compound & space group & functional & remark & result \\
\hline
Li4Fe2SiO7 & P-1 & HSE06 & - & largest sphere-integrated Fe moment magnitude 3.94 Bohr magnetons; largest sphere-integrated O moment magnitude 0.18 Bohr magnetons \\
Mn3GeBr8 & R-3m & r²SCAN+U+rVV10 & - & hole effective mass in the ab plane 1.9 mₑ; mh* (∥ c) 7.2 mₑ \\
C12H44Cl12In2N6O4 & P-1 & HSE06 & - & calculated min. direct gap 5.47 eV; calculated E_gap with SO coupling 5.46 eV \\
CaIrGa4 & Cmcm & r2SCAN & - & intraband plasma frequency 4.77 eV; √⟨v_F²⟩ 6.72 ×10⁵ m/s; bulk resistivity × electron mean free path 15.3 ×10⁻¹⁶ Ω m²; ħω_p,min 4.00 eV; ħω_p (max) 5.89 eV; resistivity scaling figure of merit ρλ for the best axis 10.1 ×10⁻¹⁶ Ω m² \\
Ni2RhBi4 & C2/m & r2SCAN & - & reflectivity (450 nm) 54 %; reflectivity (550 nm) 56 %; reflectivity (633 nm) 59 %; reflectivity (650 nm) 60 % \\
Zr4AuSnC2 & P-6m2 & r2SCAN & - & total spin magnetic moment with spin-orbit coupling 0.57 μB per formula unit \\
SrLaAgS3 & Cmcm & r²SCAN+rVV10 & elastically unstable & mass density 4.85 g/cm3 \\
NaMnS2 & Pmn21 & r2SCAN & - & mean atomic volume 19 Å3/atom \\
ScGa7 & Fm-3m & r2SCAN & metallic, and in good metals electrons carry most of the heat & bulk modulus divided by modulus of rigidity 5.63; longitudinal speed of sound 3.69 km s⁻¹; shear wave velocity 1.40 km s⁻¹; average acoustic velocity 1.59 km s⁻¹; Debye temperature θD 182 K; minimum phonon thermal conductivity 0.53 W/(m K) \\
Ni2Pd3Cu4 & C2/m & r2SCAN & - & average Bader volume of Ni 11.2 Å3; average Bader volume of Pd 15.3 Å3; average Bader volume of Cu 11.1 Å3 \\
BaSr3Bi2O & I4mm & r²SCAN+rVV10 & - & bulk modulus divided by modulus of rigidity 1.51; longitudinal speed of sound 3.45 km s⁻¹; shear wave velocity 2.05 km s⁻¹; average acoustic velocity 2.27 km s⁻¹; Debye temperature θD 211 K; minimum phonon thermal conductivity 0.41 W/(m K) \\
C8H3ClO3 & P-1 & r²SCAN+rVV10 & - & distance between the nearest carbon and hydrogen atoms 1.08 Å; distance between the nearest carbon and oxygen atoms 1.19 Å; nearest-neighbour C–C distance 1.38 Å; distance between the nearest carbon and chlorine atoms 1.72 Å \\
Fe(CO3)(O2) & P1 & r²SCAN+U+rVV10 & - & distance between the nearest carbon and oxygen atoms 1.27 Å; nearest-neighbour O–O distance 1.29 Å; distance between the nearest iron and oxygen atoms 1.98 Å \\
HgNpCl3 & P-1 & r²SCAN+rVV10 & - & mean atomic volume 30 Å3/atom \\
LaOsO5 & C2/c & r2SCAN & - & effective electron mass along a* 1.3 mₑ; b-axis electron effective mass 2.9 mₑ; electron effective mass along c 5.7 mₑ \\
PtGaF6 & P-1 & r2SCAN & - & platinum 5d occupation number per atom 7.8; platinum 5d band centre (filled states only, valence band top at zero) -2.58 eV; gallium 4s occupation number per atom 0.4; gallium 4s band centre (filled states only, valence band top at zero) -7.75 eV; gallium 4p occupation number per atom 0.5; gallium 4p band centre (filled states only, valence band top at zero) -5.74 eV \\